Calculated properties

r²SCAN predicts that HfSi3 [Pmma, No. 51] has a crystal density of 6.04 g/cm³, a decomposition energy (negative if stable) of 55 meV atom⁻¹, an atomization energy per atom of 5.47 eV atom⁻¹ and a DOS at the Fermi level of 0.15 per eV per atom.

r²SCAN predicts that Y3Rh2Ge [Cmcm] has an average volume per atom of 21.8 Å3/atom.

r²SCAN gives Ti7B3 [C2/m, No. 12] a magnetization M of 0.00 μB per atom.

r²SCAN predicts that CrGe3 [Pmma] has a maximum atomic magnetic moment μ_max of 2.74 μB, a spontaneous magnetization of 0.00 T and an abs((N_↑ − N_↓)/(N_↑ + N_↓)) at E_F of 0.00 %.

r2SCAN+rVV10 predicts that Co3Ag3Sb4 [P4/mmm, No. 123] has an average volume per atom of 18.9 Å3/atom.

r2SCAN+U gives the (0001) face of Mg2FeRuO6 [R3, No. 146] a surface energy of 1.35 J m-2.

r²SCAN gives ZnCo4S5 [I-4m2, No. 119] a formation energy per atom of -0.59 eV atom⁻¹.

SCAN predicts that SrZr2As3 [P-3m1, No. 164] has a formation energy per atom of -1.30 eV atom⁻¹.

r²SCAN predicts that ZrGaSi2 [Pmma, No. 51] has a crystal density of 5.20 g/cm³, a decomposition energy (negative if stable) of 44 meV atom⁻¹, an atomization energy per atom of 4.92 eV atom⁻¹ and a DOS at the Fermi level of 0.20 per eV per atom.

r²SCAN predicts that Nb2V5MnSiB4 [Imm2, No. 44] (remark: the magnetic order is undecided) has a maximum atomic magnetic moment μ_max of 2.56 μB, a spontaneous magnetization of 0.00 T and an abs((N_↑ − N_↓)/(N_↑ + N_↓)) at E_F of 0.00 %.

r2SCAN+U predicts that MnPdF4 [R-3, No. 148] has a crystal density of 5.34 g/cm³ and a decomposition energy (negative if stable) of 22 meV atom⁻¹.

r2SCAN+rVV10 gives LiZnIn3Bi4 [P-43m, No. 215] a magnetization M of 0.00 μB per atom.

r²SCAN gives Ti4Cr2Sn2Ge3 [Ibam, No. 72] a compression modulus of 109 GPa.

r2SCAN+U predicts that Ni2HfO4 [P-4m2, No. 115] has a maximum atomic magnetic moment μ_max of 1.65 μB, a spontaneous magnetization of 0.00 T and an energy change from FM to the most stable non-FM ordering of -110 meV per magnetic atom.

r²SCAN predicts that LaNiMn2N3 [Immm, No. 71] has a formation energy per atom of -0.78 eV atom⁻¹.

r²SCAN gives K36CrAg17Sb18 [P-1, No. 2] (remark: the magnetic order is undecided) a maximum atomic magnetic moment μ_max of 4.05 μB, a spontaneous magnetization of 0.02 T and an energy change from FM to the most stable non-FM ordering of 0.0 meV per magnetic atom.

r2SCAN+U gives RbSrFe3O6 [P21, No. 4] a magnetization M of 0.00 μB per atom.

r²SCAN predicts that Mn2FeB6 [P63/mmc, No. 194] has a formation energy per atom of -0.20 eV atom⁻¹.

r²SCAN predicts that SrYPd2Bi3 [P21/m, No. 11] has an average volume per atom of 27.4 Å3/atom.

r²SCAN predicts that CoZn2Si [P42/mnm, No. 136] has an average volume per atom of 14.6 Å3/atom.

HSE gives AgFe4F14 [C2/c, No. 15] an average altermagnetic splitting ⟨ΔE⟩ from HSE06 of 0.014 eV.

G0W0 with spin-orbit coupling gives half-Heusler LiMgSb a calculated energy gap of 1.91 eV.

r2SCAN+U gives TiSi2O5 [P1, No. 1] a formation energy per atom of -2.98 eV atom⁻¹.

r²SCAN gives antiperovskite MgNi3C (remark: the magnetic order is undecided) a maximum atomic magnetic moment μ_max of 0.16 μB, a spontaneous magnetization of 0.12 T, an abs((N_↑ − N_↓)/(N_↑ + N_↓)) at E_F of 65 % and an energy change from FM to the most stable non-FM ordering of 1.3 meV per magnetic atom.

r²SCAN gives the (0001) surface of B6Se [R-3m] a surface energy of 1.70 J m-2.

HSE gives MgFeVO4 [Imma, No. 74] a calculated energy gap of 1.39 eV.

r²SCAN predicts that GdFe3B2 [P6/mmm, No. 191] has a formation energy per atom of -0.20 eV atom⁻¹.

r2SCAN+rVV10 predicts that NiZnAsBr [R-3m, No. 166] has an average volume per atom of 19.4 Å3/atom.

r2SCAN+U predicts that BaTi2O4 [P-1] has a magnetization M of 0.00 μB per atom.

r2SCAN+rVV10 gives AuSbTe3 [R-3m, No. 166] a magnetization M of 0.00 μB per atom.

r²SCAN gives YFeAl2 [Cmcm, No. 63] an average volume per atom of 18.4 Å3/atom.

r²SCAN predicts that Mn3CuPo4 [P-42m, No. 111] has a formation energy per atom of -0.23 eV atom⁻¹.